crystal  space group  case  method  remark  result
orthorhombic BaCuSTe2Y  Cmcm  -  r2SCAN with spin–orbit coupling  The undoped crystal's own electrons and holes change the coefficient by 10 μV/K or more up to 10¹⁹ per cm³ at 900 K, and the second set's often at heavier doping and lower temperature too. Those values hang on the gap, and on giving electrons and holes the same relaxation time. r2SCAN usually makes a gap too narrow. HSE06 gives these bands a gap of 1.06 eV  conductivity-to-relaxation-time ratio (undoped, c direction, 300 K) 1e-06 ×10¹⁸ per Ω m s
tetragonal CaIr4Si4Zr  P4/mmm  Ir-193 Mossbauer data  r2SCAN  -  Ir quadrupole splitting 0.37 mm/s; principal EFG component V_zz at the Ir site 2.06 ×10²¹ V/m²; iridium electric field gradient (EFG) asymmetry parameter 1
CeYCu2O2Se2  P4mm  -  r2SCAN  -  nearest-neighbour bond length d(Y–O) 2.25 angstrom; nearest-neighbour bond length d(Ce–O) 2.34 angstrom; nearest-neighbour bond length d(Cu–Se) 2.50 angstrom
Nd2Cu(SO4)2(TeO3)2  P-1  at 600 K  r2SCAN  -  single-grain lattice thermal conductivity κ_l (a axis, 100 nm grain) 1.6 W/(m K); lattice contribution to the thermal conductivity along b within one grain of size 100 nm 1.0 W/(m K)
rhombohedral AuPtYZn  R3m  -  r2SCAN  -  magnitude of the Au quadrupole coupling constant 228 MHz; highest Au NQR frequency 114 MHz
AcNiIrO6  P312  -  r2SCAN+U  -  effective mass of holes 7.8 mₑ; hole DOS effective mass 9.0 mₑ; effective density of states in the valence band at 300 K 6.8e+20 cm^-3
tetragonal Cs2F6HgPd  I4/mmm  -  r2SCAN  -  magnitude of the Hg quadrupole coupling constant 362 MHz; highest Hg NQR frequency 181 MHz
tetragonal Mn4Nb5W  P4/mmm  -  r2SCAN  -  formation energy relative to the convex hull 92 meV atom⁻¹